With optB88-vdW//r²SCAN+rVV10, we obtain for the reaction [C4H9S]* + HfCl4 → Cl* + [C4H9S]HfCl3 at a full inhibitor layer of butanethiol (bound by BuSH → C4H9S* + ½ H2; 5.9 per nm²) on bare Cu(100) surface (lateral cell area: 1.01 nm²) (remark: not checked against measurements; a higher saddle may lie on the way; from a constrained structure, not a true saddle; the true top may be higher) an apparent barrier (transition state vs. separated reactants) of 1.97 eV and an E$_{TS}$ − E$_{IS}$, with the adsorbed state as initial state (IS) of 2.42 eV.
With transition-state theory on r²SCAN+rVV10, we obtain for the reaction O-H* + Hf(NEtMe)4 → O-Hf(NEtMe)3* + HNEtMe (Hf(NEtMe)4 = tetrakis(ethylmethylamido)hafnium) on α-cristobalite SiO2(101) with 4.9 single silanols per nm² (1.63 nm² cell, gas at 10 Pa) (remark: not checked against measurements; an upper limit) an Arrhenius activation energy for desorption of the gaseous product at 250 °C of 0.70 eV, a log10(ν$_{des}$ / s⁻¹) of the gaseous product at 250 °C of 19.3 and a log10 of the rate coefficient for desorption of the gaseous product in s⁻¹ at 250 °C of 12.5.
With optB88-vdW//r²SCAN+rVV10, we obtain for the reaction RuH(PhEt)* + H2 → RuH(H2)* + PhEt on Si(100)-(2×1), with one H on each dimer atom, carrying the product of Ru(PhEt)(Et-chd) → Ru(PhEt)* + Et-chd (1.18 nm² cell) (remark: not checked against measurements; a lower path may exist; the precursor's own reaction is doubtful; the products lie above the transition state) an E$_{TS}$ − E$_{IS}$, with the adsorbed state as initial state (IS) of 1.19 eV and an apparent barrier (transition state vs. separated reactants) of 1.08 eV.
With rev-vdW-DF2//r²SCAN+rVV10, we obtain for (cyclopentadienyl)tris(dimethylamido)hafnium adsorbed on bare amorphous HfO$_{2}$ surface (lateral cell area: 1.19 nm²) (remark: this method missed its lab check on desorption; crowded by its periodic images; one patch of a glass that a learned potential made) a molecular ΔE$_{ads}$ (negative for binding) of -2.55 eV.
Calculations on the reaction NiCp2 → Ni(C5H5)* + C5H5* (NiCp2 = bis(cyclopentadienyl)nickel) on bare (100) face of TiN (lateral cell area: 1.16 nm²) with rev-vdW-DF2//r²SCAN+rVV10 (remark: r2SCAN+rVV10 missed its lab check on barriers; from a constrained structure, not a true saddle; the adsorbed molecule has a nearly broken bond) yield an E$_{TS}$ − E$_{IS}$, with the adsorbed state as initial state (IS) of 0.42 eV.
With rev-vdW-DF2//r²SCAN+rVV10, we obtain for the reaction [C4H9S]* + AlEt3 → Et* + [C4H9S]AlEt2 (AlEt3 = triethylaluminium) at a full inhibitor layer of butanethiol (bound by BuSH → C4H9S* + ½ H2; 5.7 per nm²), less one molecule per cell, on bare Ru(0001) surface (lateral cell area: 1.57 nm²) (remark: not checked against measurements) a reaction energy from the separated reactants to the adsorbed products of 0.74 eV and an E(separated products) − E(separated reactants) of 1.25 eV.
Calculations on the reaction O-H* + MoO2Cl2 → O-MoO2Cl* + HCl at a full inhibitor layer of 3-hexyne (bound by hexyne + H* → C6H11*; 2.7 per nm²), less one molecule per cell, on a-WO$_{3}$ with 4.1 OH/nm² (W native oxide model) (lateral cell area: 1.46 nm²) with r²SCAN+rVV10 (remark: one patch of a glass that a learned potential made) yield a r‡(H–Cl) for the reacting atoms of 1.46 Å, a r‡(Mo–O) for the reacting atoms of 1.94 Å, a r‡(O–H) for the reacting atoms of 1.29 Å and a r‡(Mo–Cl) for the reacting atoms of 2.89 Å.
With transition-state theory on r²SCAN+rVV10, we obtain for the reaction C11H19O2* + H2 → Hthd + H* at a full inhibitor layer of 2,2,6,6-tetramethyl-3,5-heptanedione (enol) (bound by Hthd → C11H19O2* + ½ H2; 1.3 per nm²) on bare W(110) surface (in-plane cell area 1.48 nm², pressure of the gas 10 Pa) (remark: this method missed its lab check on layers' densities and losses) a log10(net TOF / s⁻¹) at 150 °C, without competing reactions of -33.6, a log10(net TOF / s⁻¹) at 250 °C, without competing reactions of -23.3, a log10(net TOF / s⁻¹) at 350 °C, without competing reactions of -16.3 and a log10(net TOF / s⁻¹) at 450 °C, without competing reactions of -11.8.
Calculations on the reaction AlCl3 → AlCl* + Cl* + Cl* at a full inhibitor layer of butanethiol (bound by BuSH → C4H9S* + ½ H2; 5.9 per nm²) on bare Mo(110) (1.54 nm² cell) with optB88-vdW//r²SCAN+rVV10 (remark: not checked against measurements; from a constrained structure, not a true saddle; the inhibitors move aside, over an unknown barrier; the top may be a constrained point on the way into the layer) yield an apparent barrier (transition state vs. separated reactants) of 1.86 eV.
Calculations on the reaction Ge-H* + SiHCl3 → Ge-SiHCl2* + HCl on Ge(100)-(2×1):H with one H per dimer atom (in-plane cell area 1.28 nm², pressure of the gas 10 Pa) with transition-state theory on rev-vdW-DF2//r²SCAN+rVV10 (remark: this method missed its lab check on sticking probabilities; with estimated vibrations) yield a log10(k/s⁻¹) from the adsorbed state at 250 °C of -1.9.
With optB88-vdW//r²SCAN+rVV10, we obtain for the reaction Ru(PhEt)(Et-chd·H)* + H2 → Ru(Et-chd·H)(H2)* + PhEt (with further changes of bonds) on β-Si3N4(0001) with 6.0 OH and 6.0 NH per nm², carrying the product of O-H* + Ru(PhEt)(Et-chd) → O-Ru(PhEt)(Et-chd·H)* (1.50 nm² cell) (remark: not checked against measurements; other bonds change too; the slab has a lower form) an E(separated products) − E(separated reactants) of -0.03 eV.
Calculations on the reaction RuCp2 → C10H9Ru* + H* (by C-H scission, and then H2O leaves to the gas, taking the surface's OH with it; RuCp2 = bis(cyclopentadienyl)ruthenium) on native oxide of molybdenum, modeled as amorphous MoO$_{3}$ with 4.1 OH per nm² (lateral cell area: 1.46 nm²) with rev-vdW-DF2//r²SCAN+rVV10 (remark: r2SCAN+rVV10 missed its lab check on barriers; a lower path may exist; a spin crossing wasn't calculated; a structure isn't fully relaxed; from a constrained structure, not a true saddle; its electronic state is in doubt; one patch of a glass that a learned potential made; the path was followed in a higher electronic state) yield an apparent barrier (transition state vs. separated reactants) of 0.54 eV.
With transition-state theory on ωB97M-V//r²SCAN+rVV10, we obtain for B2H6 adsorbed on Si0.5Ge0.5(100)-(2×1), with one H on each dimer atom (1.22 nm² cell, gas at 10 Pa) (remark: not checked against measurements; one random arrangement of the alloy) a lg θ$_{eq}$ for molecular adsorption at 250 °C, with no reactions considered of -8.1.